Within HSEsol, SrLa12Sn2TcO24 [R-3, #148] is found to have a maximum atomic magnetic moment μ_max of 3.52 Bohr magnetons and a volume magnetization μ0M of 0.09 T.

CdIn15O24 [R-3, #148] was studied in DFT-r2SCAN (remark: the magnetic order is undecided), where its maximum atomic magnetic moment μ_max equals 0.15 Bohr magnetons, its volume magnetization μ0M equals 0.02 T, its absolute value of the spin polarization at EF equals 99 % and its energy of the lowest non-ferromagnetic order relative to the ferromagnetic state equals 1.9 meV per magnetic atom.

CoMnN2 [I-42d, #122] was studied in DFT-r2SCAN, where its maximum atomic magnetic moment μ_max equals 2.22 Bohr magnetons, its volume magnetization μ0M equals 0.00 T and its absolute value of the spin polarization at EF equals 97 %.

BaMn(PO4)2 [C2/m, #12] was studied in r2SCAN+U, where its maximum atomic magnetic moment μ_max equals 2.54 Bohr magnetons, its volume magnetization μ0M equals 0.00 T and its energy of the lowest non-ferromagnetic order relative to the ferromagnetic state equals -5 meV per magnetic atom.